Crystal & Space group & Case & Theory & Remark & Result \\
\hline
orthorhombic Co$_{5}$Ga$_{3}$ intermetallic & Cmmm, #65 & - & r2SCAN & - & largest atomic moment 2.21 μB; magnetisation 0.76 T; size of the spin polarisation at Fermi level 43 %; lead of parallel spins over the best other order 39 meV per magnetic atom \\
orthorhombic RbCoO$_{2}$ (rubidium cobalt oxide) & C222, #21 & - & r2SCAN+U & - & volume 17.8 Å³ per atom \\
rhombohedral NaCuSc$_{2}$S$_{4}$ (sodium copper scandium sulfide) & R3m, #160 & - & HSE06 & - & theoretical band gap 1.92 eV \\
CdVO3 & Pnma & - & r2SCAN+rVV10 & - & shear modulus 34 GPa; Young's modulus 91 GPa \\
orthorhombic W$_{2}$CoNiSi$_{2}$ (tungsten cobalt nickel silicide) & Ama2, #40 & - & r2SCAN & - & density 12.40 g/cm³; cohesive energy 6.18 eV/atom; states at Fermi level 0.33 per eV per atom \\
tetragonal LaCuSn$_{2}$ intermetallic & P4/nmm, #129 & - & r2SCAN & - & volume 25.4 Å³ per atom \\
triclinic AgCuBr$_{4}$ (silver copper bromide) & P-1, #2 & - & HSE06 & - & theoretical least direct gap 0.69 eV \\
cubic Mn$_{3}$FeCo$_{8}$Si$_{4}$ (manganese iron cobalt silicide) & Pm-3m, #221 & - & r2SCAN & - & density 7.66 g/cm³; energy above competing phases -2 meV/atom; cohesive energy 4.91 eV/atom; states at Fermi level 0.22 per eV per atom \\
tetragonal RbAuF$_{4}$ (rubidium gold fluoride) & P4/mbm, #127 & - & r2SCAN & - & electronic permittivity by r2SCAN 2.24 \\
NaFe2F6 & Pc & - & r2SCAN+U & - & magnetic moment 0.11 μB per atom \\
BaPdF4 & I4/mcm & - & r2SCAN & - & shear modulus 14 GPa; Young's modulus 38 GPa \\
rhombohedral GdLuO$_{3}$ (gadolinium lutetium oxide) & R3c, #161 & - & r2SCAN & - & volume 14.3 Å³ per atom \\
orthorhombic ThIn intermetallic & Cmcm, #63 & - & r2SCAN & the magnetic order is undecided & magnetic moment 0.10 μB per atom \\
rhombohedral Sr$_{3}$ScP$_{3}$ (strontium scandium phosphide) & R3c, #161 & - & r2SCAN+rVV10 & - & volume 25.5 Å³ per atom \\
tetragonal Ta$_{8}$CoTe (tantalum cobalt telluride) & P4/nmm, #129 & - & r2SCAN+rVV10 & - & magnetic moment 0.11 μB per atom \\
hexagonal RbLiOs$_{2}$O$_{6}$ (rubidium lithium osmium oxide) & P6$_{3}$/mmc, #194 & element: Os & PBEsol+U+V & - & mean U by linear response 4.79 eV; mean V to the ligands by linear response 1.30 eV; d share of the valence-band top by PBEsol+U+V 35 % \\
Rh2Sn & P63/mmc & - & r2SCAN & - & magnetic moment 0.00 μB per atom \\
triclinic ScB$_{2}$CO$_{6}$ & P-1, #2 & - & a learned potential, which relaxed it where DFT didn't & - & volume, as a learned potential alone relaxes it 11.44 Å³ per atom; formation energy, as a learned potential alone relaxes it -2.624 eV per atom; energy above rivals, as a learned potential alone relaxes it 96 meV per atom \\
orthorhombic ZrPt intermetallic & Cmcm, #63 & - & r2SCAN & - & shear modulus 59 GPa; Young's modulus 159 GPa \\
tetragonal Ru$_{3}$ZnP$_{2}$ (ruthenium zinc phosphide) & P-4m2, #115 & - & r2SCAN & - & shear modulus 41 GPa; Young's modulus 114 GPa \\
Mn$_{2}$SiSe$_{4}$ olivine & - & - & a study of an altermagnet's splitting in HSE06 (with r2SCAN+rVV10's k-mesh correction) & from a coarse k-mesh & mean altermagnetic splitting in HSE06 0.020 eV \\
MnSc2O2I4 & P-4m2 & - & r2SCAN+rVV10 & - & theoretical band gap 1.61 eV \\
tetragonal La$_{2}$Mn$_{2}$O$_{3}$Se$_{2}$ & I4/mmm, #139 & - & r2SCAN+rVV10 & - & density 6.19 g/cm³; energy above competing phases -18 meV/atom; cohesive energy 5.84 eV/atom \\
orthorhombic La$_{2}$BiO$_{3}$Br$_{3}$ & Cmme, #67 & - & r2SCAN & - & volume 22.4 Å³ per atom \\
cubic Y$_{12}$Ni$_{6}$Pb intermetallic & Im-3, #204 & - & r2SCAN & - & magnetic moment 0.09 μB per atom \\
tetragonal U$_{2}$ReC$_{2}$ (uranium rhenium carbide) & I4/mmm, #139 & spin-restricted & r2SCAN & - & density 15.28 g/cm³; cohesive energy 6.91 eV/atom; states at Fermi level 0.963 per eV per atom \\
monoclinic Gd$_{5}$Mo$_{2}$O$_{12}$ (gadolinium molybdenum oxide) & C2/m, #12 & - & PBE & - & formation energy -3.01 eV per atom \\
monoclinic Li$_{7}$Si$_{2}$O$_{6}$(AsO$_{4}$) & P2$_{1}$, #4 & - & r2SCAN & - & volume 10.0 Å³ per atom \\
monoclinic PaOF$_{3}$ & Cm, #8 & - & HSE06 & - & theoretical band gap 5.01 eV \\
NaLi2AlF6 & I41/acd & - & DD-r2SCANH & - & theoretical band gap 14.26 eV \\
cubic CdRh$_{2}$Se$_{4}$ (cadmium rhodium selenide) & Fd-3m, #227 & - & HSE06 & - & theoretical band gap 1.29 eV \\
SmRu7 & Fm-3m & - & PBE & - & shear modulus 113.3 GPa; Young's modulus 292 GPa \\